Simulation summary

At the PBEsol ΔSCF on r2SCAN+rVV10 geometries level, a C atom (in C2H3O2, which has no bond to the surface; bonded to 2 O and C) of reacted acetic acid (split into C2H3O2 (with no bond to the surface) and H (on N)) on GaN(0001) with three NH2 and one NH3 per four outermost Ga atoms, one on each (surface coverage 0.95 nm⁻²) (remark: not checked against measurements; the slab has an unscreened polarization field; other products may be lower) shows a ΔE_B(C 1s) relative to C coordinated by 2 O and one C in AcOH gas of -3.43 eV.
According to r2SCAN+rVV10, a free-standing (01-11) film of 6 cation layers cut from hexagonal (P-3m1) La2O3 (indexed on a 3.9 × 3.9 × 6.1 Å cell, 2×1 cell, with 2 × (O added as a peroxide) on each face per 55 Å² cell) (remark: not checked against measurements) has an average bond distance in metal layer 1 counting inward from the surface (mean of top and bottom) of 2.425 angstrom, an average bond distance in metal layer 2 counting inward from the surface (mean of top and bottom) of 2.446 angstrom and an average bond distance in metal layer 3 counting inward from the surface (mean of top and bottom) of 2.452 angstrom.
According to ωB97X-D3(BJ), the transition state of the gas-phase protolysis Pt(CH3)3Cp + HI → Pt(CH3)2CpI + CH4 (singlet path, step 1 of 2) has an imaginary frequency ν‡ (absolute value) of 892 cm-1, a r(Pt–H) for the extra bond linking the two reactants of 1.86 angstrom, a Pt–H Mayer BO (additional inter-reactant bond) of 0.19 and a total Hirshfeld charge of the reactant 1 fragment of 0.46 e.
At the r2SCAN+rVV10 level, the reaction O-Ni(acac)* + H2S → O-Ni(SH)* + Hacac (co-reactant's ligand exchange; following O-H* + Ni(acac)2 → O-Ni(acac)* + Hacac; the grafted Ni is bonded to one O and one OH of the surface) on low-cristobalite SiO2(101) with 4.9 single silanol groups per square nanometre (surface cell area 1.63 nm²) shows a transition-state interatomic distance of the Ni–S bond made in the reaction of 2.34 angstrom, a distance between H and O at the transition state, the shorter of two bonds the reaction forms of 1.14 angstrom, a TS bond distance H-O, longer of the two bonds formed in the reaction of 1.35 angstrom, a R(S-H) in the transition-state geometry, bond broken of 1.75 angstrom, a R(O-H) in the transition-state geometry, bond broken of 1.09 angstrom and a TS bond length of the shorter of the two Ni–O bonds that are cleaved of 1.92 angstrom.
According to LAK on r2SCAN geometries, an O atom (bonded to 4 Zn at 1.95 to 2.30 Å) in a-InZnO (In:Zn = 1:3) (quenched sample no. 6, free of defects) (remark: such values missed their lab check; a learned potential made the glass) has a ¹⁷O quadrupole coupling constant (C_Q) of 1.98 MHz.
According to r2SCAN meta-GGA, an O atom (bonded to 3 In; 3.00 Å from the defect) at an O vacancy (charge 0; the missing O was bonded to 3 In; nearest metals In at 1.8 Å, In at 2.0 Å, In at 2.6 Å, In at 3.5 Å and In at 3.8 Å) in a-In2O3 (remark: such values missed their lab check; a learned potential made the glass; the structure isn't a minimum in HSE06) has a ¹⁷O quadrupole coupling constant (C_Q) of 5.52 MHz and an electric-field-gradient (EFG) asymmetry η of 0.40.
According to optB88-vdW//rev-vdW-DF2, Al(CH3)2Cl on Al/Ir-terminated IrAl(110) in the presence of preadsorbed CH3 (7.8 × 10¹⁴ cm⁻²) (1.02 nm² surface supercell) (remark: the same calculation in rev-vdW-DF2 missed its lab check on clean surfaces; it binds differently on the clean surface) has a ΔE_ads relative to the clean surface (positive = weaker adsorption) of 1.18 eV.
According to rev-vdW-DF2, HCO adsorbed on Ir(111) precovered with 7.8 Cl per nm² (1.03 nm² cell) (remark: the layer rearranges into a higher form than its reference, and a lower one may exist; the search may have missed a lower arrangement of the layer) has a d_min(C–Ir), adsorbate C to surface Ir of 2.06 angstrom, an intra-adsorbate C–H bond length of 1.13 angstrom and an intra-adsorbate C–O bond length of 1.20 angstrom.
According to r2SCAN ΔSCF on HSE06 geometries, an O atom (bonded to 1 H at 0.97 Å and 2 In at 2.10 to 2.22 Å; bonded to the added H; 5.8 Å into the amorphous In2O3 from the interface) at an O vacancy with added 2 H (charge +4; 5.2 Å into the amorphous In2O3 from the interface) in a stack of non-crystalline HfO2 layer over a non-crystalline In2O3 underlayer (remark: atoms' shifts narrowly missed their lab check; one small model of the interface; includes a wider rearrangement of the stack; an unsure alignment; the passivant doesn't stay bonded at the defect) has a ΔE_B(O 1s) referenced to the average line position inside the a-In2O3 layer without the defect of 1.87 eV.
At the PBEsol ΔSCF on r2SCAN+rVV10 geometries level, a surface O atom (bonded to Al, and to C of the adsorbate; 0.6 Å above the adsorbate-free surface's top heavy atom) beside reacted CF2 (split into CF (on Al and O) and F (on Al)) on bare amorphous Al2O3 (coverage 0.90 per nm²) (remark: its lab check passed, but had no case like this; one small patch, and a learned potential made the glass; other products may be lower; less sure, as electrons probably drifted into a level that the hole pulls down) shows an E_B(O 1s) (adsorbate-free surface E_vac = 0, calibrated to one experimental line) of 539.62 eV and an O 1s binding energy shift relative to the substrate peak of 2.73 eV.
At the DFT-LDA level, polar Pca2₁ Hf0.5Zr0.5O2 with cation-site fractions of 6.25% Ba and 12.5% Ta (zero stress, one Hf13Zr13Ta4Ba2O64 SQS supercell, coherent switching, oxygen moving across the cation planes, Pbcm pathway) (remark: not checked against measurements) shows a ferroelectric switching energy barrier of 87.8 meV per formula unit, an energy difference between the reversed and initial states at fixed dopant positions of 2.5 meV per formula unit and a P_sp (half the switching charge along c) of 62.8 μC/cm2.
According to LAK on r2SCAN geometries, an O atom (bonded to 2 Ga and 1 Zn at 1.84 to 1.96 Å) in a-GaZnO (Ga:Zn = 1:1) (quenched sample no. 6, free of defects) (remark: such values missed their lab check; a learned potential made the glass) has a ¹⁷O quadrupole coupling constant (C_Q) of 4.27 MHz.
According to rev-vdW-DF2, an ordered monolayer of the phosphonic acid C8H19O3P (R-PO(OH)2 → RPO3* + H2, R = octyl) on bare Ag(111) (3.97 molecules per nm², 2 per cell) has a number of gauche defects in the tails of 0 per cell, an average number of bonds to the surface of 4.5 per molecule and an average O(molecule)–Ag(surface) bond distance of 2.29 angstrom.
According to HSE06 hybrid DFT, a vacancy–Si defect pair (v_O–Si_Hf) in HZO (HfZrO4) in Pc, monoclinic (polar orthorhombic phase, Hf and Zr in alternate (001) planes, charge -1, spin 1/2, on the O site with 2 Hf and 1 Zr at a mean 2.11 Å, about C1 symmetry, nucleus: O with 2 Zr at 2.07 to 2.12 Å and 1 Hf at 2.13 Å, 2.77 Å from the atom with the most spin) (remark: the sign means little, as η is near 1) has a ¹⁷O quadrupole coupling constant of -1.33 MHz and an EFG asymmetry (V_xx − V_yy)/V_zz of 0.99.
At the ωB97X-D3(BJ) level, the transition state of the gas-phase ligand exchange Hf(N(CH3)2)4 + SiH2Cl2 → Hf(N(CH3)2)3Cl + SiH2ClN(CH3)2 (singlet path, step 2 of 2) shows a Hf–N separation for the bond that undergoes scission in the reaction of 2.28 angstrom, a Mayer bond order of the Hf–N bond broken in the reaction of 0.46, a Si–Cl separation for the bond that undergoes scission in the reaction of 2.32 angstrom, a Mayer bond order of the Si–Cl bond broken in the reaction of 0.66, a Hf-Cl bond distance (bond that forms during the reaction) of 2.63 angstrom and a bond order (Mayer) of the Hf–Cl bond formed on going from reactants to products of 0.51.
According to HSE06 hybrid DFT, Mn at the Si position (Mn_Si) in zinc-blende SiGe (an ordered alloy, charge -1, spin 2, about Cs symmetry, nucleus: Ge with 3 Si at 2.37 to 2.39 Å and 1 Mn at 2.52 Å, 2.52 Å from the atom with the most spin) (remark: may be spin-contaminated) has a spin density integrated over the atom's Voronoi cell of -0.222 electrons, a s-projected spin magnetization within the atom's PAW sphere of -0.021 electrons, a PAW-sphere p spin population of the atom of -0.149 electrons and a d-orbital spin population in the atom's PAW sphere of 0.008 electrons.